We ran DFT (PBE) on Sr_Ba in KBa4Sb3O [No. 69] (1 out of 16) and found that its lattice constant a is 12.61 angstrom, its b-axis length is 12.60 angstrom, its cell parameter along the c axis is 16.69 angstrom, its average distance from the impurity site to its closest neighbour is 2.401 angstrom and its change in average atomic volume is -0.724 %.